Computed values

[r2SCAN+rVV10] ZnSb2O4 in P42/mbc: density = 5.82 g/cm³, energy above competing phases = -10 meV/atom, cohesive energy = 4.19 eV/atom
[rev-vdW-DF2] 6R-PbI2 in R-3m: density = 5.97 g/cm³, energy above competing phases = -632 meV/atom; vs experiment: PbI2 (P-3m1): density = 6.16 g/cm³ (specific gravity)
[rev-vdW-DF2] hexagonal SnCdNa2 in P6_3/mmc: density = 4.19 g/cm³, energy above competing phases = -39 meV/atom, states at Fermi level = 0.08 per eV per atom
[r2SCAN meta-GGA] ErMgGa3 in I-4m2: density = 6.89 g/cm³, energy above competing phases = 74 meV/atom, states at Fermi level = 0.46 per eV per atom
[r2SCAN meta-GGA] trigonal TaNaSeS in P3m1: density = 6.88 g/cm³, energy above competing phases = 35 meV/atom, cohesive energy = 4.83 eV/atom
[r2SCAN meta-GGA] triclinic VMoO6H in P1: density = 3.76 g/cm³, energy above competing phases = 33 meV/atom
[r2SCAN+rVV10] orthorhombic GaAsO4 in C222_1: density = 4.12 g/cm³, cohesive energy = 4.58 eV/atom; vs experiment: GaAsO4 (hexagonal, P3121): density = 4.2 g/cm³
[r2SCAN meta-GGA] orthorhombic ZnAuC3N3 in Aem2: density = 3.77 g/cm³, energy above competing phases = 290 meV/atom, cohesive energy = 5.05 eV/atom
[r2SCAN meta-GGA] tetragonal GaSbO4 in P-42_1m: density = 6.57 g/cm³, cohesive energy = 4.59 eV/atom; vs experiment: GaSbO4 (tetragonal, P42/mnm): density = 6.57 g/cm³
[r2SCAN meta-GGA] hexagonal Zr2S in P6_3/mmc: density = 5.81 g/cm³, energy above competing phases = 21 meV/atom, cohesive energy = 6.01 eV/atom, states at Fermi level = 0.36 per eV per atom
[r2SCAN+rVV10] orthorhombic K2RhCl5·H2O in Pnma: density = 2.85 g/cm³, energy above competing phases = -9 meV/atom, cohesive energy = 3.47 eV/atom
[rev-vdW-DF2] orthorhombic PtPdI8 in Cmmm: density = 6.53 g/cm³, energy above competing phases = 36 meV/atom, states at Fermi level = 0.44 per eV per atom
[r2SCAN+rVV10] orthorhombic CsCaI3 in Pnma: density = 4.13 g/cm³, energy above competing phases = 15 meV/atom, cohesive energy = 3.31 eV/atom; vs experiment: density = 4.1 g/cm³ (single crystal)
[r2SCAN+rVV10] tetragonal Ga2BaSe4 in I422: density = 4.93 g/cm³, energy above competing phases = 8 meV/atom, cohesive energy = 3.99 eV/atom; vs experiment: Ga2BaSe4 (SrAl2Se4 type, Cccm): density = 4.78 g/cm³ (directly measured density)
[r2SCAN+rVV10] tetragonal ThBiI in P4/nmm: density = 9.51 g/cm³, energy above competing phases = 450 meV/atom, cohesive energy = 4.06 eV/atom, states at Fermi level = 1.09 per eV per atom
[r2SCAN meta-GGA] orthorhombic NiLuCa in Cmcm: density = 5.86 g/cm³, energy above competing phases = 51 meV/atom, cohesive energy = 3.94 eV/atom, states at Fermi level = 0.68 per eV per atom
[r2SCAN+rVV10] rhombohedral Cs2B12Br12 in R-3: density = 3.48 g/cm³, energy above competing phases = -139 meV/atom, cohesive energy = 4.42 eV/atom
[r2SCAN meta-GGA] LaGaO3 in Imma: density = 7.23 g/cm³, cohesive energy = 6.02 eV/atom; vs experiment: LaGaO3 (perovskite, Pnma): density = 7.208 g/cm³ (from unit-cell volume)
[DFT (PBEsol)] cubic Rh2HfLi in Fm-3m: density = 11.14 g/cm³, states at Fermi level = 0.44 per eV per atom
[r2SCAN meta-GGA] monoclinic SnF2 in C2/c: density = 4.90 g/cm³, energy above competing phases = -22 meV/atom, cohesive energy = 4.05 eV/atom; vs experiment: SnF2 (monoclinic, C2/c): density = 4.78 g/cm³ (292 K)
[r2SCAN meta-GGA] Be3As2 in Pmma: density = 3.95 g/cm³, cohesive energy = 3.52 eV/atom
[r2SCAN meta-GGA] monoclinic BaTeS3 in P2_1/m: density = 4.04 g/cm³, energy above competing phases = 10 meV/atom, cohesive energy = 3.69 eV/atom
[r2SCAN+rVV10] monoclinic LaBr3Cl2O4 in P2/m: density = 3.58 g/cm³, energy above competing phases = 422 meV/atom, cohesive energy = 2.98 eV/atom
[r2SCAN meta-GGA] rhombohedral Tl3SeO4H in R3m: density = 6.96 g/cm³, energy above competing phases = 27 meV/atom, cohesive energy = 3.37 eV/atom